Simulation summary

Calculations on rutile manganese difluoride in P4_2/mnm, tetragonal with PBEsol+U yield a Voigt–Reuss–Hill shear modulus of 29.18 GPa, a modulus of elasticity (Hill average) of 79.66 GPa, a highest spin magnetic moment among all atomic sites of 4.681 μB, a νH of 0.365 and a polycrystalline longitudinal sound velocity of 5.923 km/s. In the lab, it shows a shear modulus of 30.84 GPa (rutile, 298 K, Hill average from single-crystal elastic constants, resonance), an ordered moment of 4.98 μB (rutile, for Mn, extrapolated to 0 K), a Poisson's ratio of 0.341 (rutile, 300 K, Hill average of single-crystal constants, pulse ultrasonic) and a longitudinal speed of sound of 5.779 km/s (rutile, 300 K, Hill average of single-crystal constants, pulse ultrasonic).